First-principles data

α-cristobalite SiO2(101) with 4.9 single silanols per nm², band of the symmetric C-H stretch of CH3 bonded to N (4 modes per cell) at the reacting site after the step O-H* + SiMe2(NMe2)2 → O-SiMe(NMe2)2* + CH4, 1.6 nm² cell
functional: r2SCAN+rVV10
remark: not checked against measurements; the product may have lower forms
infrared intensity (per cell, field normal to the surface): 98 km/mol

H/Si(110) (H-capped everywhere but the reacting site), band of the bend of SiH bonded to three Si (4 modes per cell) at the reacting site after the step SiH3CH3(g) → SiH2CH3* + H* (at two bonded surface atoms (bare Si and bare Si)), 1.3 nm² surface cell
functional: DFT-PBEsol
remark: not checked against measurements; the product may have lower forms; rough, from few k-points
infrared intensity (per cell, summed over both in-plane directions): 1100 km/mol